Computed values

otherwise H-covered Si(001)-2×1, with its top layer of Ge, band of the scissor of BH2 bonded to two Ge (one mode per cell) at the reacting site after the step B2H6(g) → BH3* + BH3(g) (at the two atoms of one dimer (bare Ge and bare Ge)), cell covering 2.4 square nanometres
functional: GGA-PBEsol
remark: not checked against measurements; the product may have lower forms
IR intensity per cell with the field normal to the surface: 15 km/mol

hydroxylated α-cristobalite SiO2(101) (single silanols, 4.9 OH/nm²), band of the O-H stretch of OH bonded to Si (2 modes per cell) at the reacting site before the step O-H* + Ru(EtCp)(dmpd) → O-Ru(EtCp)* + Hdmpd (dmpd = 2,4-dimethylpentadienyl), cell covering 1.6 square nanometres
functional: GGA-PBEsol
remark: not checked against measurements
IR intensity per cell with the field normal to the surface: 3.4 km/mol

H/Ge(100)-(2×1) at 1 ML coverage (one H on each dimerized Ge), band of the Ge-H stretch of GeH bonded to three Ge (one mode per cell) at the reacting site before the step Ge-H* + HfCl4 → Ge-Cl* + HfHCl3, cell covering 1.3 square nanometres
functional: GGA-PBEsol
remark: not checked against measurements; rough, from few k-points
sum of the two in-plane components of the infrared intensity per cell: 38 km/mol

β-Si3N4(0001) with 6.0 NH2 and 6.0 NH per nm², band of the Si-N stretch of NH2 bonded to Si (mixed with the motion of the slab's own bonds; 2 modes per cell) at the reacting site before the step N-H* + SiMe3(NMe2) → N-SiMe2(NMe2)* + CH4, 1.5 nm² cell
functional: rev-vdW-DF2
remark: not checked against measurements
IR intensity per cell with the field normal to the surface: 40 km/mol